Simulation summary

Crystal; System; Method; Combined contribution of all gallium atoms to the net spin magnetisation [electrons]; Combined contribution of all molybdenum atoms to the net spin magnetisation [electrons]; Combined contribution of all nitrogen atoms to the net spin magnetisation [electrons]
hexagonal GaN; Mo-on-Ga substitution (Mo_{Ga}), +2 charge state, S = 1/2, symmetry close to Cs; PBEsol on HSE06 geometries; 0.11; 0.69; 0.21